Calculated properties

Crystal & Symmetry & Method & Result \\
\hline
Bi$_3$Ca & Cmcm & r2SCAN+rVV10 & mean Bader effective charge Q$_B$ of Ca 1.36 e; mean Bader effective charge Q$_B$ of Bi -0.45 e \\
Mg2FeF6 & P42/mnm & r2SCAN+U & mean Bader effective charge Q$_B$ of Mg 1.80 e; mean Bader effective charge Q$_B$ of Fe 1.61 e; mean Bader effective charge Q$_B$ of F -0.87 e \\
Zn$_3$Pd$_2$Ba$_2$ & C2/m & r²SCAN & mean Bader effective charge Q$_B$ of Ba 1.12 e; mean Bader effective charge Q$_B$ of Pd -0.93 e; mean Bader effective charge Q$_B$ of Zn -0.12 e \\
AlAuSr$_2$ & Amm2 & r²SCAN & mean Bader effective charge Q$_B$ of Sr 1.29 e; mean Bader effective charge Q$_B$ of Au -2.40 e; mean Bader effective charge Q$_B$ of Al -0.19 e \\
Pd$_8$HfSb$_2$ & Immm & r²SCAN & mean Bader effective charge Q$_B$ of Hf 1.86 e; mean Bader effective charge Q$_B$ of Pd -0.37 e; mean Bader effective charge Q$_B$ of Sb 0.55 e \\
ZrTi3Se8 & R-3m & r2SCAN+rVV10 & mean Bader effective charge Q$_B$ of Zr 1.99 e; mean Bader effective charge Q$_B$ of Ti 1.72 e; mean Bader effective charge Q$_B$ of Se -0.90 e \\
AlFeCrV & F-43m & r²SCAN & mean Bader effective charge Q$_B$ of V 0.74 e; mean Bader effective charge Q$_B$ of Cr -0.35 e; mean Bader effective charge Q$_B$ of Fe -1.62 e; mean Bader effective charge Q$_B$ of Al 1.24 e \\
Ga$_2$Zn$_2$YLa & P3m1 & r²SCAN & mean Bader effective charge Q$_B$ of La 1.39 e; mean Bader effective charge Q$_B$ of Y 1.62 e; mean Bader effective charge Q$_B$ of Zn -0.55 e; mean Bader effective charge Q$_B$ of Ga -0.95 e \\
YCeBa$_2$O$_6$ & P2$_1$/c & r²SCAN & mean Bader effective charge Q$_B$ of Ba 1.58 e; mean Bader effective charge Q$_B$ of Ce 2.31 e; mean Bader effective charge Q$_B$ of Y 2.19 e; mean Bader effective charge Q$_B$ of O -1.28 e \\
Pt$_9$Fe$_2$Cr & P4/mmm & r²SCAN & mean Bader effective charge Q$_B$ of Cr 1.17 e; mean Bader effective charge Q$_B$ of Fe 1.05 e; mean Bader effective charge Q$_B$ of Pt -0.36 e \\
CaYPt & Pnma & r²SCAN & mean Bader effective charge Q$_B$ of Ca 1.32 e; mean Bader effective charge Q$_B$ of Y 1.47 e; mean Bader effective charge Q$_B$ of Pt -2.79 e \\
Ti2V4C3S3 & C2/c & r²SCAN & mean Bader effective charge Q$_B$ of Ti 1.67 e; mean Bader effective charge Q$_B$ of V 1.43 e; mean Bader effective charge Q$_B$ of C -1.84 e; mean Bader effective charge Q$_B$ of S -1.19 e \\
HgRb$_2$I$_4$ & P2$_1$/m & r2SCAN+rVV10 & mean Bader effective charge Q$_B$ of Rb 0.84 e; mean Bader effective charge Q$_B$ of Hg 0.41 e; mean Bader effective charge Q$_B$ of I -0.52 e \\
C$_{14}$H$_{18}$N$_2$OS & P-1 & r2SCAN+rVV10 & mean Bader effective charge Q$_B$ of C 0.19 e; mean Bader effective charge Q$_B$ of H 0.07 e; mean Bader effective charge Q$_B$ of O -1.17 e; mean Bader effective charge Q$_B$ of N -1.30 e; mean Bader effective charge Q$_B$ of S -0.11 e \\
C$_{18}$H$_{14}$N$_4$O$_2$ & P-1 & r2SCAN+rVV10 & mean Bader effective charge Q$_B$ of C 0.32 e; mean Bader effective charge Q$_B$ of H 0.14 e; mean Bader effective charge Q$_B$ of O -1.22 e; mean Bader effective charge Q$_B$ of N -1.32 e \\
HfGa12 & Im-3 & r²SCAN & mean Bader effective charge Q$_B$ of Hf 1.20 e; mean Bader effective charge Q$_B$ of Ga -0.10 e \\